Calculations on atomic fluorine adsorbed on the GaN(10-10) surface with one OH on each topmost Ga atom and one H on each topmost N atom (θ = 1.01 nm⁻²) with HSE06-D3//r²SCAN+rVV10 (remark: not checked against measurements; a bond of the surface opens) yield an adsorption energy, defined as E(adsorbate/surface) − E(surface) − E(free adsorbate) of -1.52 eV and an adsorption energy referenced to half a gas-phase F2 molecule of -0.75 eV. With optB88-vdW//rev-vdW-DF2, we obtain for adsorbed SiCl2 on the Si-terminated (111) surface of C54-phase TiSi2 at a preadsorbed Si coverage of 17.6 atoms nm⁻² (surface cell area 1.36 nm²) (remark: the same calculation in rev-vdW-DF2 missed its lab check on clean surfaces; the surface itself rearranges; the layer rearranges into a lower form than its reference; the layer has a lower arrangement that the search missed; the search may have missed a lower arrangement of the layer) an energy of adsorption (negative = exothermic) of -3.09 eV and an adsorption energy difference from the bare surface (positive if weaker) of -1.18 eV. With RPBE-D3//r²SCAN+rVV10, we obtain for Sn(acac)2 adsorbed on hydroxylated α-Al2O3(0001), with 15.3 bridging OH per nm² (coverage 0.73 per nm², intact) (remark: not checked against measurements) an adsorption energy, defined as E(adsorbate/surface) − E(surface) − E(free adsorbate) of -1.41 eV. Calculations on SiCl4 adsorbed on β-Si3N4(0001) with 6.0 NH2 and 6.0 NH per nm² (coverage 0.67 per nm², intact) with HSE06-D3//r²SCAN+rVV10 (remark: not checked against measurements) yield an adsorption energy, defined as E(adsorbate/surface) − E(surface) − E(free adsorbate) of -0.65 eV. With HSE06-D3//r²SCAN+rVV10, we obtain for EtCOOH adsorbed on Si(100)-(2×1), with one OH and one H on each dimer, and every OH on the same side of the row (0.85 intact molecules per nm²) (remark: not checked against measurements; at best metastable, as a reacted form is lower in r2SCAN+rVV10) an adsorption energy, defined as E(adsorbate/surface) − E(surface) − E(free adsorbate) of -0.79 eV. Calculations on BF3 adsorbed on dehydrated a-SiO2 with strained, exposed Si sites and a free OH density of 1.4 nm⁻² (0.69 intact molecules per nm²) with RPBE-D3//r²SCAN+rVV10 (remark: the same calculation in r2SCAN+rVV10 missed its lab check; one small patch, and a learned potential made the glass; the surface is metastable, as it has a lower form; at best metastable, as a reacted form is lower in r2SCAN+rVV10) yield an adsorption energy, defined as E(adsorbate/surface) − E(surface) − E(free adsorbate) of -0.34 eV. With r²SCAN+rVV10//rev-vdW-DF2, we obtain for I-precovered Mo(110) (5.3 I per nm²) with adsorbed MoBr3 (surface cell area 1.12 nm²) (remark: the same calculation in rev-vdW-DF2 missed its lab check on clean surfaces; the layer rearranges into a higher form than its reference, and a lower one may exist) an energy of adsorption (negative = exothermic) of -3.79 eV. Calculations on a substrate-free MoS2 monolayer with sulfur vacancies on 1/16 of its top-face S sites and adsorbed NH3 (0.72 intact molecules per nm²) with RPA@PBEsol//r²SCAN+rVV10 (remark: not checked against measurements) yield an adsorption energy, defined as E(adsorbate/surface) − E(surface) − E(free adsorbate) of -0.20 eV. With r²SCAN+rVV10, we obtain for 3-hexyne adsorbed on 4H-SiC(0001), with one OH on each top Si atom (1.02 intact molecules per nm²) (remark: not checked against measurements; an idealized termination) an adsorption energy, defined as E(adsorbate/surface) − E(surface) − E(free adsorbate) of -0.53 eV. With vdW-DF2, we obtain for atomic oxygen on the bare TiN(100) surface (θ = 0.86 nm⁻²) (remark: the same calculation in r2SCAN+rVV10 missed its lab check; a bond of the surface opens) an adsorption energy, defined as E(adsorbate/surface) − E(surface) − E(free adsorbate) of -6.25 eV and an adsorption energy referenced to half a gas-phase O2 molecule of -3.56 eV. With ωB97M-V//r²SCAN+rVV10, we obtain for AlMe2(OiPr) adsorbed on Si0.5Ge0.5(100), with OH on each dimer's Si and H on its Ge, on alternate sides of the row (0.82 intact molecules per nm²) (remark: not checked against measurements; one random arrangement of the alloy; counts from the monomer, though the vapour can be largely dimers; at best metastable, as a reacted form is lower in r2SCAN+rVV10) an adsorption energy, defined as E(adsorbate/surface) − E(surface) − E(free adsorbate) of -1.56 eV. Calculations on atomic O adsorbed on bare monoclinic WO3(001) (coverage 0.92 per nm²) with HSE06-D3//r²SCAN+rVV10 (remark: not checked against measurements) yield an adsorption energy, defined as E(adsorbate/surface) − E(surface) − E(free adsorbate) of -1.49 eV and an adsorption energy referenced to half a gas-phase O2 molecule of 1.22 eV. Calculations on adsorbed CH3NC(CH3)NCH2 on Al3Sc(111) (mixed Al/Sc termination, N precoverage 12.1 nm⁻²) (surface cell area 1.16 nm²) with rev-vdW-DF2 (remark: this method missed its lab check on clean surfaces; the surface itself rearranges; the layer has a lower arrangement that the search missed; may include a further rebuilding of the surface) yield an energy of adsorption (negative = exothermic) of -4.46 eV and an adsorption energy difference from the bare surface (positive if weaker) of -1.38 eV. Calculations on RuCp2 adsorbed on bare CoSi2(111), ending in a Si-Co-Si trilayer (0.91 intact molecules per nm²) with vdW-DF2 (remark: not checked against measurements) yield an adsorption energy, defined as E(adsorbate/surface) − E(surface) − E(free adsorbate) of -0.53 eV. Calculations on RuCl2(CO)3 on the Al-terminated (100) surface of RuAl with r²SCAN+rVV10//rev-vdW-DF2 (remark: the same calculation in rev-vdW-DF2 missed its lab check; some starts fell apart, so it may be short-lived) yield an energy of adsorption (negative = exothermic) of -4.58 eV and a ΔEf (vs. Ru(s), CH4(g), H2O(g), HCl(g), H2(g)) of 2.20 eV. With optB88-vdW//rev-vdW-DF2, we obtain for CH3F(ads) on W(110) (remark: the same calculation in rev-vdW-DF2 missed its lab check) an energy of adsorption (negative = exothermic) of -0.38 eV and a formation energy relative to CH4(g), HF(g) and H2(g) of 0.69 eV. Calculations on TiCl4 on an initially clean (110) surface of InP (0.68 intact molecules per nm²) with RPA+rSE@PBEsol//r²SCAN+rVV10 (remark: not checked against measurements) yield an adsorption energy, defined as E(adsorbate/surface) − E(surface) − E(free adsorbate) of -1.55 eV. Calculations on CH3C(CH3)O(ads) on Co(0001) with optB88-vdW//rev-vdW-DF2 (remark: the same calculation in rev-vdW-DF2 missed its lab check) yield an energy of adsorption (negative = exothermic) of -0.93 eV and a formation energy relative to CH4(g), H2O(g) and H2(g) of 1.88 eV. Calculations on a cyclo[CH(SiH3)CHCHCHCH] adsorbate on CsCl-type RuSi(110), Ru/Si-terminated with RPBE//rev-vdW-DF2 (remark: the same calculation in rev-vdW-DF2 missed its lab check) yield an energy of adsorption (negative = exothermic) of -0.74 eV and a formation energy relative to SiH4(g), CH4(g) and H2(g) of 5.93 eV. Calculations on BH3(ads) on Ru(10-11) with RPBE//rev-vdW-DF2 (remark: the same calculation in rev-vdW-DF2 missed its lab check) yield an energy of adsorption (negative = exothermic) of -2.42 eV. Calculations on ZrCp(NMe2)3 adsorbed on chlorinated rutile TiO2(110), with 2.6 terminal Cl and 2.6 bridging Cl per nm² (0.87 intact molecules per nm²) with HSE06-D3//r²SCAN+rVV10 (remark: not checked against measurements; its spin isn't that in which it was relaxed; the program warned about an electronic state; the gap nearly closes, so it's sensitive to the cell and method; depends on the slab's thickness) yield an adsorption energy, defined as E(adsorbate/surface) − E(surface) − E(free adsorbate) of -1.33 eV. Calculations on SiH3(NMe2) adsorbed on bare α-MoO3(010) (0.77 intact molecules per nm²) with rev-vdW-DF2//r²SCAN+rVV10 (remark: not checked against measurements; the gap nearly closes, so it's sensitive to the cell and method; at best metastable, as a reacted form is lower in r2SCAN+rVV10) yield an adsorption energy, defined as E(adsorbate/surface) − E(surface) − E(free adsorbate) of -0.51 eV. Calculations on CH4 adsorbed at a hydroxylated wurtzite ZnO(0001) surface bearing 5.6 OH in bridging sites per nm² (0.92 intact molecules per nm²) with ωB97M-V//r²SCAN+rVV10 (remark: not checked against measurements; the slab has an unscreened polarization field) yield an adsorption energy, defined as E(adsorbate/surface) − E(surface) − E(free adsorbate) of -0.24 eV. Calculations on Ir(Me-amd)(CO)2 adsorbed on Ir(111) (Me-amd: N,N'-dimethylacetamidinate) with r²SCAN+rVV10//rev-vdW-DF2 (remark: the same calculation in rev-vdW-DF2 missed its lab check) yield an energy of adsorption (negative = exothermic) of -3.96 eV and a ΔEf (vs. Ir(s), CH4(g), NH3(g), H2O(g), H2(g)) of 6.38 eV. Calculations on Ta(NMe2)5 adsorbed on amorphous InGaZnO4 with 6.9 OH per nm² (0.86 intact molecules per nm²) with r²SCAN+rVV10 (remark: not checked against measurements; one small patch, and a learned potential made the glass; the surface is metastable, as it has a lower form; at best metastable, as a reacted form is lower in r2SCAN+rVV10) yield an adsorption energy, defined as E(adsorbate/surface) − E(surface) − E(free adsorbate) of -1.90 eV. With ωB97M-V//r²SCAN+rVV10, we obtain for 1,2,4-triazole adsorbed on diamond(100)-(2×1), with one H on each dimer atom (0.99 intact molecules per nm²) (remark: not checked against measurements) an adsorption energy, defined as E(adsorbate/surface) − E(surface) − E(free adsorbate) of -0.40 eV. Calculations on MoF6 on clean NiSi(010) (Pnma setting, b the shortest axis) (0.89 intact molecules per nm²) with rev-vdW-DF2 (remark: not checked against measurements; may include a relaxation of the slab itself; partly dissociated, with a bond stretched by over 18%; the thin slab distorts; the surface is metastable, as it has a lower form; at best metastable, as a reacted form is lower in r2SCAN+rVV10) yield an adsorption energy, defined as E(adsorbate/surface) − E(surface) − E(free adsorbate) of -2.61 eV. With r²SCAN+rVV10//rev-vdW-DF2, we obtain for AlClF2 adsorbed on Al-terminated Al3Ti(110) (remark: the same calculation in rev-vdW-DF2 missed its lab check) an energy of adsorption (negative = exothermic) of -2.42 eV and a reaction energy to form it from solid aluminum and gaseous HCl, HF and H2 of -6.00 eV. With vdW-DF2, we obtain for toluene adsorbed on bare Cu(111) (1.14 intact molecules per nm²) (remark: the same calculation in r2SCAN+rVV10 missed its lab check) an adsorption energy, defined as E(adsorbate/surface) − E(surface) − E(free adsorbate) of -0.53 eV. Calculations on RuCp2 adsorbed on hydroxylated bixbyite Y2O3(111), with 3.1 bridging OH per nm² (0.52 intact molecules per nm²) with rev-vdW-DF2//r²SCAN+rVV10 (remark: not checked against measurements) yield an adsorption energy, defined as E(adsorbate/surface) − E(surface) − E(free adsorbate) of -0.74 eV. With r²SCAN+rVV10//rev-vdW-DF2, we obtain for Rh(acac)3 on the H-covered Rh(111) surface (H coverage 7.6 nm⁻²) (1.57 nm² cell, acac: acetylacetonate) (remark: the same calculation in rev-vdW-DF2 missed its lab check on clean surfaces; the slab's lower magnetic state isn't used) an energy of adsorption (negative = exothermic) of -3.07 eV and an adsorption energy difference from the bare surface (positive if weaker) of 0.20 eV. With rev-vdW-DF2//r²SCAN+rVV10, we obtain for Pt(MeCp)Me3 adsorbed on chlorinated monoclinic HfO2(-111), with 2.3 terminal Cl and 6.9 bridging Cl per nm² (0.76 intact molecules per nm²) (remark: not checked against measurements) an adsorption energy, defined as E(adsorbate/surface) − E(surface) − E(free adsorbate) of -0.53 eV.